Computed values

Formula, Case, Theory, Remark, Result
a-In–Ga–Zn–O with cation ratio In:Ga:Zn = 3:1:2, "In atom (bonded to 5 O; 3.52 Å from the defect) at interstitial H (charge +1; as a hydroxyl; nearest metals In at 2.6 Å, In at 2.6 Å, In at 2.7 Å, Ga at 2.8 Å and Ga at 2.9 Å)", LAK on r2SCAN geometries, "such values missed their lab check, which had only other elements; a learned potential made the glass", ¹¹⁵In C_Q 337 MHz
a-In–Ga–Zn–O with cation ratio In:Ga:Zn = 10:1:1, "In atom (bonded to 6 O; 3.63 Å from the defect) at an O vacancy (charge 0; the missing O was bonded to 3 In; nearest metals In at 1.8 Å, In at 2.3 Å, In at 2.3 Å, In at 3.1 Å and In at 3.6 Å)", LAK on r2SCAN geometries, "such values missed their lab check, which had only other elements; a learned potential made the glass; it may ionize in a larger cell", ¹¹⁵In C_Q -226 MHz
a-In–Ga–Zn–O with cation ratio In:Ga:Zn = 5:1:3, "In atom (bonded to 5 O; 2.12 Å from the defect) at an O vacancy (charge +2; the missing O was bonded to 3 In; nearest metals In at 2.1 Å, In at 2.4 Å, In at 2.5 Å, Ga at 3.1 Å and Zn at 3.5 Å)", r2SCAN meta-GGA, "such values missed their lab check, which had only other elements; a learned potential made the glass", ¹¹⁵In C_Q -130 MHz; quadrupolar asymmetry parameter ηQ 0.40
a-In–Ga–Zn–O with cation ratio In:Ga:Zn = 3:1:1, "In atom (bonded to 5 O at 2.08 to 2.25 Å), defect-free, melt-quenched sample 4", HSE06 on r2SCAN geometries, "such values missed their lab check, which had only other elements; a learned potential made the glass", ¹¹⁵In C_Q 313 MHz
non-crystalline InGaZnO₄ formed by cooling at 270 kelvin per picosecond, "In atom (bonded to 6 O; 3.53 Å from the defect) at an O vacancy (charge 0; the missing O was bonded to 1 In, 1 Ga and 2 Zn; nearest metals Zn at 1.7 Å, Zn at 1.7 Å, Ga at 1.7 Å, In at 2.4 Å and In at 3.4 Å)", HSE06 on r2SCAN geometries, "such values missed their lab check, which had only other elements; a learned potential made the glass; includes a lasting rearrangement of the glass; the sign means little, as η is near 1", ¹¹⁵In C_Q -187 MHz
a-In–Ga–Zn–O with cation ratio In:Ga:Zn = 2:1:2, "In atom (bonded to 5 O; 2.74 Å from the defect) at interstitial H (charge -1; as a hydroxyl; nearest metals Zn at 2.6 Å, In at 2.7 Å, In at 2.7 Å, Zn at 2.9 Å and In at 2.9 Å)", r2SCAN meta-GGA, "such values missed their lab check, which had only other elements; a learned potential made the glass; it may ionize in a larger cell; metals trap two of the electrons, and in HSE06 such forms are almost never as stable as charge +1", ¹¹⁵In C_Q 230 MHz; quadrupolar asymmetry parameter ηQ 0.79
a-InGaO (In:Ga = 3:1), "In atom (bonded to 6 O at 2.08 to 2.27 Å), defect-free, melt-quenched sample 3", LAK on r2SCAN geometries, "such values missed their lab check, which had only other elements; a learned potential made the glass", ¹¹⁵In C_Q 180 MHz
a-InGaO (In:Ga = 1:1), "In atom (bonded to 5 O at 2.06 to 2.37 Å), defect-free, melt-quenched sample 4", HSE06 on r2SCAN geometries, "such values missed their lab check, which had only other elements; a learned potential made the glass", ¹¹⁵In C_Q 214 MHz